{"formula": "Cs₂K₂OAt₂", "sg": "I4/mmm, tetragonal", "xc": "LDA", "theoretical direct band gap [eV]": 0.992}
{"formula": "Cs₂SrF₄ (cesium strontium fluoride)", "sg": "I4/mmm, tetragonal", "case": "pressurized to 4 GPa", "xc": "HSE06", "average volume per atom [Å^3/atom]": 22.1}
{"formula": "CsKRb₂Mg₄P₄", "sg": "I4mm, tetragonal", "case": "ε_biax = +2% in the (100) plane", "xc": "PBEsol", "remark": "without LO-TO splitting", "ω_max(Γ) [cm^-1]": 330}
{"formula": "intermetallic TaPt₂Al", "sg": "P4/mmm, tetragonal", "xc": "r2SCAN", "average volume per atom [Å^3/atom]": 15.2}
{"formula": "intermetallic LaScPt₂", "sg": "Amm2, orthorhombic", "xc": "r2SCAN", "theoretical bandgap energy [eV]": 0.00}
{"formula": "LaLuNb2O8", "sg": "Cm", "case": "-1% biaxial strain in the (001) plane", "xc": "r2SCAN", "total (electronic + ionic) dielectric constant": 39.5}
{"formula": "AsPO₄", "sg": "Cmcm, orthorhombic", "xc": "DD-RSH-CAM", "theoretical direct band gap [eV]": 7.338}
{"formula": "intermetallic ScNi₄Pb", "sg": "Cmmm, orthorhombic", "xc": "BEEF-vdW", "frequency of the lowest Γ-point optical mode (negative values denote imaginary frequencies) [cm^-1]": -51.29}
{"formula": "WFeIrRh", "sg": "I-4m2", "xc": "HSE06", "frequency of the lowest Γ-point optical mode (negative values denote imaginary frequencies) [cm^-1]": 141.4}
{"formula": "Ba₂Bi₂O₅ (barium bismuth oxide)", "sg": "P2₁/c, monoclinic", "xc": "r2SCAN", "formation energy per atom [eV atom⁻¹]": -2.09}
{"formula": "MgCd₄S₃Te₂", "sg": "R3m, rhombohedral", "case": "using the MgZn₄S₃Te₂ cell parameters", "xc": "r2SCAN", "avg. NN distance rNN [Å]": 2.463, "average of the 4 shortest interatomic distances from the Cd site [Å]": 2.480}
{"formula": "CsCl-type CoZr", "xc": "r2SCAN", "remark": "not the ground state", "magnetic moment [μ_B/atom]": 0.50}
{"formula": "Na2Ca2SbBi", "sg": "P4mm", "xc": "SCAN", "average volume per atom [Å^3/atom]": 35.5}
{"formula": "In2S", "sg": "Cmcm", "xc": "vdW-DF-C09", "electronic DOS in a window of about ±0.2 eV centered on the Fermi energy [states/eV per atom]": 0.231}
{"formula": "NbMo2Al", "sg": "Ama2", "case": "on the lattice of WMo2Al", "xc": "PBEsol", "bulk resistivity at room temperature [uOhm cm]": 72.8}
{"formula": "VS₂ (vanadium sulfide)", "sg": "R3m, rhombohedral", "case": "under uniaxial strain of -1.2% in the [11̄00] direction", "xc": "SCAN+rVV10", "magnetic moment [μ_B/atom]": 0.33}
{"formula": "PbNbO₃ (lead niobium oxide)", "sg": "Pm3̄m, cubic", "xc": "r2SCAN", "formation energy per atom [eV atom⁻¹]": -2.17}
{"formula": "Bi₂S₂Se", "sg": "R3̄m, rhombohedral", "case": "under uniaxial strain of +1.6% in the [11̄00] direction", "xc": "HSE06+D3(BJ)", "average volume per atom [Å^3/atom]": 25.8}
{"formula": "Li₂CaOTe", "sg": "P4/mmm, tetragonal", "xc": "r2SCAN", "average volume per atom [Å^3/atom]": 17.5}
{"formula": "Be2Hg2Zn3Te7", "sg": "R3m", "xc": "r2SCAN+rVV10", "mh* (harmonic average over directions) [m₀]": 0.258}
{"formula": "intermetallic ZrNi₄Sn", "sg": "F4̄3m, cubic", "xc": "PBEsol", "bulk resistivity at room temperature [uOhm cm]": 84.4}
{"formula": "intermetallic TiNbVBi", "sg": "I4/mmm, tetragonal", "case": "ε_biax = +0.5% in the (100) plane", "xc": "LDA", "electronic DOS in a window of about ±0.2 eV centered on the Fermi energy [states/eV per atom]": 0.811}
{"formula": "intermetallic ReFe₂In", "sg": "Fm3̄m, cubic", "xc": "r2SCAN", "electronic DOS in a window of about ±0.2 eV centered on the Fermi energy [states/eV per atom]": 1.419, "average electron speed at the Fermi level [10⁵ m/s]": 1.643, "electron spin polarization in an energy window around EF [%]": -28.00, "maximum local spin moment [μB]": 2.688}
{"formula": "FePd2Cu", "sg": "P4/mmm", "case": "-1.5% uniaxial strain along [001]", "xc": "EAM (force field)", "frequency of the lowest Γ-point optical mode (negative values denote imaginary frequencies) [cm^-1]": 104.3}